DFT results

We ran DFT (PBEsol) on Ti5HfN6 (C2/m) and found that its lattice parameter a is 9.533 Å, its b is 4.267 Å, its unit-cell parameter c is 6.036 Å, its mass per unit volume is 7.154 g/cm3, its average nearest-neighbor distance is 2.089 Å and its β (conventional cell) is 108.4 deg.
When Ba3SrZr4O12 (Pm) is calculated with rigid-ion Morse (force field) (remark: doubtful), the transverse sound velocity v_t of the polycrystalline aggregate is 4.150 km/s and the elastic Debye temperature θ_D is 561.0 K.
Experiment gives KCl (Fm-3m) a band gap of 8.5 eV (rock-salt, approximate). When rock-salt potassium chloride (Fm-3m) is calculated with WC, the computed VBM–CBM gap is 5.00 eV.
We ran DFT (PBEsol) on a two-dimensional structure of ordered Ga0.5Al0.5Te (-0.8% in-plane biaxial strain) (remark: doubtful) and found that its conduction band minimum below the vacuum level is 3.66 eV.
When ZrSnC2 (P3m1) is calculated with DFT (PBE), the lattice parameter a is 3.624 Å and the unit-cell parameter c is 23.18 Å.
We ran DFT (PBEsol) on substitutional Se on the Br site (Se_Br) in CaCl2-type calcium bromide (Pnnm) (site fraction 1/16) and found that its substitution energy E_sub is 2.63 eV.
We ran DFT (PBE) on the (100) facet of BiSr2Cs5Sb2 (I4mm) (d_slab = 12.0 Å) and found that its average nearest-neighbor distance is 3.651 Å, its geometric slab thickness excluding atomic radii is 10.85 Å and its minimum atomic pair distance r_min is 3.241 Å.
We ran HSE06@PBE on a two-dimensional structure of indium monoselenide (R3m) (layer count 1) and found that its ionization potential is 6.45 eV.